crystal  symmetry  theory  conduction-band effective mass [m_0]
Sc₂Bi₃Sb₃S₁₂  R3  r2SCAN  0.72
NaAg₃HfS₄  P-43m  r2SCAN  0.34